[r2SCAN molecular dynamics] monoclinic-phase HfO2 (-111), bare prior to replacing O with 2 Cl (3.1 per square nanometre), recoil ejection of Hf from the surface, kick along the outward normal to the Hf atom, which has 4 Hf-O and 2 Hf-Cl bonds to the surface and lies 2.33 Å below the highest atom, 1.31 nm² cell at 0 K, one trajectory after a recoil of 21.91 eV, the departing fragment being the kicked atoms with any ligands that hung on them, less any that have broken away (remark: may be off, as the trajectory didn't conserve energy well): F_restore on the departing fragment, t = 10.52 fs = 7.04 eV/Å, F_restore on the departing fragment, t = 22.73 fs = 7.72 eV/Å, F_restore on the departing fragment, t = 36.5 fs = 6.22 eV/Å, F_restore on the departing fragment, t = 49.27 fs = 6.33 eV/Å, F_restore on the departing fragment, t = 67.8 fs = 5.83 eV/Å, F_restore on the departing fragment, t = 89.2 fs = 5.96 eV/Å
[r2SCAN molecular dynamics] α-cristobalite SiO2(101) with 4.9 single silanols per nm², then modified (added HF: 4.9 per nm²), recoil ejection of F from the surface, kick along the outward normal to the F atom, which has no covalent bonds to the surface and lies 1.97 Å below the highest atom, 1.63 nm² cell at 0 K, one trajectory after a recoil of 3.608 eV, the departing fragment being the kicked atoms with any ligands that hung on them, less any that have broken away (remark: may be off, as the trajectory didn't conserve energy well): F_restore on the departing fragment, t = 98.86 fs = 0.88 eV/Å, F_restore on the departing fragment, t = 115.78 fs = -0.15 eV/Å, F_restore on the departing fragment, t = 133.27 fs = -1.14 eV/Å, F_restore on the departing fragment, t = 151.78 fs = -2.58 eV/Å, F_restore on the departing fragment, t = 172.07 fs = 0.68 eV/Å
[r2SCAN molecular dynamics] initially bare monoclinic ZrO2(-111), then modified (O replaced by 2 F: 6.8 per nm²), recoil ejection of ZrF from the surface, kick along the outward normal to the group ZrF as a whole with ligands that it shared with its neighbours, which has 4 Zr-O, 3 Zr-F and 1 F-Zr bonds to the surface and whose Zr lies 2.95 Å below the highest atom, 1.33 nm² cell at 0 K, one trajectory after a recoil of 14.21 eV, the departing fragment being the kicked atoms with any ligands that hung on them, less any that have broken away (remark: may be off, as the trajectory didn't conserve energy well): F_restore on the departing fragment, t = 10.39 fs = 5.78 eV/Å, F_restore on the departing fragment, t = 22.52 fs = 5.40 eV/Å, F_restore on the departing fragment, t = 36.25 fs = 3.86 eV/Å, F_restore on the departing fragment, t = 50.49 fs = 2.26 eV/Å, F_restore on the departing fragment, t = 67.66 fs = 2.01 eV/Å, F_restore on the departing fragment, t = 86.18 fs = 1.79 eV/Å
[r2SCAN molecular dynamics] initially clean a-InGaZnO4 carrying 3.4 HF per square nanometre, recoil ejection of InF from the surface, kick along the outward normal to the group InF as a whole, which has 4 In-O bonds to the surface and whose In lies 1.92 Å below the highest atom, 1.16 nm² cell at 0 K, one trajectory after a recoil of 13.99 eV, the departing fragment being the kicked atoms with any ligands that hung on them, less any that have broken away (remark: a learned potential made the glass): F_restore on the departing fragment, t = 119.8 fs = 2.51 eV/Å, F_restore on the departing fragment, t = 157.3 fs = -1.24 eV/Å, F_restore on the departing fragment, t = 196.3 fs = 0.89 eV/Å
[r2SCAN molecular dynamics] rearranged form of amorphous Al2O3 with OH, then modified (OH replaced by F: 5.4 per nm²), recoil ejection of AlF from the surface, kick along the outward normal to the group AlF as a whole with ligands that it shared with its neighbours, which has 3 Al-O and 1 F-Al bonds to the surface and whose Al lies 2.24 Å below the highest atom, 1.11 nm² cell at 0 K, one trajectory after a recoil of 21.57 eV, the departing fragment being the kicked atoms with any ligands that hung on them, less any that have broken away (remark: a learned potential made the glass): F_restore on the departing fragment, t = 5.72 fs = 3.94 eV/Å, F_restore on the departing fragment, t = 11.66 fs = 4.06 eV/Å, F_restore on the departing fragment, t = 16.81 fs = 5.12 eV/Å, F_restore on the departing fragment, t = 24.27 fs = 6.22 eV/Å, F_restore on the departing fragment, t = 30.82 fs = 6.78 eV/Å, F_restore on the departing fragment, t = 39.83 fs = 7.22 eV/Å
[r2SCAN molecular dynamics] surface obtained by adding 21.8 F atoms per nm² to bare Al(111), recoil ejection of AlF from the surface, kick along the outward normal to the group AlF as a whole with ligands that it shared with its neighbours, which has 3 Al-Al, 5 Al-F and 1 F-Al bonds to the surface and whose Al lies 1.01 Å below the highest atom, 0.83 nm² cell at 0 K, one trajectory after a recoil of 12.74 eV, the departing fragment being the kicked atoms with any ligands that hung on them, less any that have broken away: F_restore on the departing fragment, t = 7.55 fs = 6.99 eV/Å, F_restore on the departing fragment, t = 16.08 fs = 4.44 eV/Å, F_restore on the departing fragment, t = 25.89 fs = 3.48 eV/Å, F_restore on the departing fragment, t = 37.77 fs = 3.81 eV/Å, F_restore on the departing fragment, t = 51.24 fs = 0.62 eV/Å, F_restore on the departing fragment, t = 67.04 fs = 1.54 eV/Å
[r2SCAN molecular dynamics] initially bare Mo(110), then modified (added N: 4.8 per nm²), recoil ejection of MoN from the surface, kick along the outward normal to the group MoN as a whole with ligands that it shared with its neighbours, which has 10 Mo-Mo, 1 Mo-N and 2 N-Mo bonds to the surface and whose Mo lies 0.94 Å below the highest atom, 0.84 nm² cell at 0 K, one trajectory after a recoil of 10.92 eV, the departing fragment being the kicked atoms with any ligands that hung on them, less any that have broken away: F_restore on the departing fragment, t = 13.41 fs = 5.35 eV/Å, F_restore on the departing fragment, t = 26.62 fs = 4.26 eV/Å, F_restore on the departing fragment, t = 43.37 fs = 3.28 eV/Å, F_restore on the departing fragment, t = 59.32 fs = -2.47 eV/Å, F_restore on the departing fragment, t = 78.97 fs = 5.20 eV/Å, F_restore on the departing fragment, t = 104.23 fs = 4.34 eV/Å
[r2SCAN molecular dynamics] surface obtained by adding 28.3 H atoms per nm² to bare W(110), recoil ejection of WH from the surface, kick along the outward normal to the group WH as a whole, which has 10 W-W and 4 W-H bonds to the surface and whose W lies 1.73 Å below the highest atom, 0.85 nm² cell at 0 K, one trajectory after a recoil of 11.28 eV, the departing fragment being the kicked atoms with any ligands that hung on them, less any that have broken away: F_restore on the departing fragment, t = 16.19 fs = 2.80 eV/Å, F_restore on the departing fragment, t = 31.8 fs = 4.46 eV/Å, F_restore on the departing fragment, t = 50.73 fs = 3.88 eV/Å, F_restore on the departing fragment, t = 71.3 fs = 2.90 eV/Å, F_restore on the departing fragment, t = 96.99 fs = 2.32 eV/Å, F_restore on the departing fragment, t = 130.39 fs = 1.87 eV/Å